Simulation summary

DD-PBE0 on HSE06 geometries gives Si on C's site next to vanadium (V, which isn't a vacancy) on Si's site in 4H-SiC (P63mc) (4H polytype, charge +2, spin 1/2, on the hexagonal site of C and the hexagonal site of Si, about Cs symmetry, nucleus: Si with 4 C at 1.88 to 1.90 Å, 3.59 Å from the atom with the most spin, mean of 2 alike) (remark: rough, as it's sensitive to the k-mesh; the isotropic part lacks core polarization) a Fermi-contact hyperfine coupling a for silicon-29 of -9.28 MHz and a ²⁹Si anisotropic HFCC A_aniso (A∥ = A_iso + 2A_aniso) of -0.81 MHz.
PBEsol on HSE06 geometries gives a missing O atom neighboring Ge-site Si (v_O–Si_Ge) in rutile germania (charge +1, spin 1/2, about C2v symmetry, nucleus: Si with 5 O at 1.67 to 1.76 Å, part of the defect, 3.76 Å from the atom with the most spin) (remark: this charge is never the stable one; the isotropic part lacks core polarization) a Fermi-contact hyperfine coupling a for silicon-29 of -8.07 MHz and a ²⁹Si anisotropic HFCC A_aniso (A∥ = A_iso + 2A_aniso) of -1.04 MHz.
PBEsol on HSE06 geometries predicts that Pd on Si's site in zinc-blende SiGe (F-43m) (an ordered alloy, charge +1, spin 1/2, about C3v symmetry, nucleus: Si with 4 Ge at 2.40 Å, 10.02 Å from the atom with the most spin, mean of 3 alike) (remark: sensitive to the k-mesh; rough, as it's sensitive to the k-mesh; the isotropic part lacks core polarization) has a Fermi-contact hyperfine coupling a for silicon-29 of -3.49 MHz and a ²⁹Si anisotropic HFCC A_aniso (A∥ = A_iso + 2A_aniso) of -1.22 MHz.
DD-PBE0 on HSE06 geometries predicts that interstitial Ag in β-Si3N4 (P63/m) (charge -2, spin 1/2, about Cs symmetry, nucleus: Si with 4 N at 1.67 to 1.74 Å, 5.55 Å from the atom with the most spin) (remark: this charge is never the stable one; the isotropic part lacks core polarization) has a Fermi-contact hyperfine coupling a for silicon-29 of -13.2 MHz and a ²⁹Si anisotropic HFCC A_aniso (A∥ = A_iso + 2A_aniso) of -0.81 MHz.
PBEsol on HSE06 geometries gives La-site Si neighboring O-site N (Si_La–N_O) in hexagonal lanthana (P-3m1, no. 164) (charge +3, spin 1/2, on the O site with 4 La at a mean 2.39 Å, about C1 symmetry, nucleus: Si with 3 O at 1.63 to 1.64 Å and 1 N at 1.82 Å, part of the defect, 1.82 Å from the atom with the most spin) (remark: the isotropic part lacks core polarization) a Fermi-contact hyperfine coupling a for silicon-29 of 21.3 MHz and a ²⁹Si anisotropic HFCC A_aniso (A∥ = A_iso + 2A_aniso) of -1.07 MHz.
PBEsol on HSE06 geometries predicts that substitutional Sb neighboring substitutional Au (Sb_Si–Au_Si) in c-silicon (charge 0, spin 1, about C3v symmetry, nucleus: Si with 3 Si at 2.33 to 2.35 Å and 1 Sb at 2.53 Å, 4.17 Å from the atom with the most spin, mean of 3 alike) (remark: the ground state is unsure; the isotropic part lacks core polarization) has a Fermi-contact hyperfine coupling a for silicon-29 of -1.61 MHz and a ²⁹Si anisotropic HFCC A_aniso (A∥ = A_iso + 2A_aniso) of -1.13 MHz.
HSE06 gives an O interstitial neighboring Si-site Zr (O_i–Zr_Si) in alpha-quartz silicon dioxide (P3221, no. 154) (charge -1, spin 1/2, about C1 symmetry, nucleus: Si with 5 O at 1.66 to 1.79 Å, 1.79 Å from the atom with the most spin) (remark: the isotropic part lacks core polarization) a Fermi-contact hyperfine coupling a for silicon-29 of 42.4 MHz and a ²⁹Si anisotropic HFCC A_aniso (A∥ = A_iso + 2A_aniso) of -1.28 MHz.
DD-PBE0 on HSE06 geometries gives B on Si's site next to C on N's site in Si2N2O (Cmc21) (charge -1, spin 1/2, about C1 symmetry, nucleus: Si with 1 O at 1.63 Å, 2 N at 1.72 to 1.75 Å and 1 C at 1.81 Å, 1.81 Å from the atom with the most spin) (remark: the isotropic part lacks core polarization) a Fermi-contact hyperfine coupling a for silicon-29 of 43.9 MHz and a ²⁹Si anisotropic HFCC A_aniso (A∥ = A_iso + 2A_aniso) of -1.85 MHz.
PBEsol on HSE06 geometries gives B-site Si neighboring N-site O (Si_B–O_N) in hexagonal boron nitride (at the measured lattice, charge -1, spin 1/2, about C1 symmetry, nucleus: Si with 2 N at 1.76 to 1.78 Å, part of the defect and with the most spin) (remark: this charge is never the stable one; the isotropic part lacks core polarization) a Fermi-contact hyperfine coupling a for silicon-29 of -192 MHz and a ²⁹Si anisotropic HFCC A_aniso (A∥ = A_iso + 2A_aniso) of -62.1 MHz.
PBEsol on HSE06 geometries gives Hf-site Si neighboring Hf-site La (Si_Hf–La_Hf) in monoclinic hafnia (charge 0, spin 1/2, about C1 symmetry, nucleus: Si with 5 O at 1.67 to 1.84 Å, part of the defect, 2.99 Å from the atom with the most spin) (remark: a lower, rearranged state exists; the isotropic part lacks core polarization) a Fermi-contact hyperfine coupling a for silicon-29 of 14.7 MHz and a ²⁹Si anisotropic HFCC A_aniso (A∥ = A_iso + 2A_aniso) of -0.40 MHz.
r2SCAN on HSE06 geometries gives interstitial H neighboring O-site F (H_i–F_O) in zirconium orthosilicate (ZrSiO4) (I41/amd, no. 141) (charge +1, spin 1/2, about C1 symmetry, nucleus: Si with 4 O at 1.60 to 1.73 Å, 3.11 Å from the atom with the most spin) (remark: this charge is never the stable one; the isotropic part lacks core polarization) a Fermi-contact hyperfine coupling a for silicon-29 of -2.83 MHz and a ²⁹Si anisotropic HFCC A_aniso (A∥ = A_iso + 2A_aniso) of -0.30 MHz.
PBEsol on HSE06 geometries gives Hf-site Si neighboring Hf-site Si (Si_Hf–Si_Hf) in ordered Hf0.5Zr0.5O2 (Pc, no. 7) (polar orthorhombic phase, Hf and Zr in alternate (001) planes, charge -1, spin 1/2, about C1 symmetry, nucleus: Si with 5 O at 1.71 to 1.83 Å, part of the defect, 6.45 Å from the atom with the most spin) (remark: this charge is never the stable one; the isotropic part lacks core polarization) a Fermi-contact hyperfine coupling a for silicon-29 of 0.09 MHz and a ²⁹Si anisotropic HFCC A_aniso (A∥ = A_iso + 2A_aniso) of -0.10 MHz.
PBEsol on HSE06 geometries gives Hf-site Ni (Ni_Hf) in zircon-type hafnium orthosilicate (charge 0, spin 1, about C1 symmetry, nucleus: Si with 4 O at 1.61 to 1.64 Å, 3.58 Å from the atom with the most spin) (remark: the isotropic part lacks core polarization) a Fermi-contact hyperfine coupling a for silicon-29 of -7.55 MHz and a ²⁹Si anisotropic HFCC A_aniso (A∥ = A_iso + 2A_aniso) of -0.96 MHz.